[r²SCANh] CaAlTa2O6 (Pmmm): formation energy = -3.03 eV per atom